DFT results

We ran SevenNet-0 (machine-learned potential) on scheelite-type cerium(IV) germanate and found that its Hill shear modulus is 51.94 GPa, its VRH Young's modulus is 139.1 GPa, its VRH Poisson's ratio is 0.339, its polycrystalline longitudinal sound velocity is 5.884 km/s, its polycrystalline shear wave velocity is 2.903 km/s and its θD from elastic constants is 418.9 K. We ran SevenNet-0 (machine-learned potential) on RuNiCuAl in #99 (remark: doubtful: it relaxed to a cell whose proportions differ from the given one's by over 8%) and found that its Hill shear modulus is 41.06 GPa, its VRH Young's modulus is 114.3 GPa, its elastic constant C11 is 193.2 GPa, its elastic constant C12 is 162.0 GPa, its elastic constant C13 is 170.7 GPa and its elastic constant C33 is 209.7 GPa. We ran PET-OMAD-S (machine-learned potential) on rutile tungsten(IV) oxide in #136 and found that its Hill shear modulus is 134.5 GPa, its VRH Young's modulus is 348.6 GPa, its elastic constant C11 is 394.6 GPa, its elastic constant C12 is 305.0 GPa, its elastic constant C13 is 166.4 GPa and its elastic constant C33 is 500.8 GPa. We ran PET-OMAD-S (machine-learned potential) on InBSi in #194 and found that its Hill shear modulus is 17.24 GPa, its VRH Young's modulus is 47.78 GPa, its elastic constant C11 is 194.2 GPa, its elastic constant C12 is 112.0 GPa, its elastic constant C13 is 20.26 GPa and its elastic constant C33 is 67.25 GPa.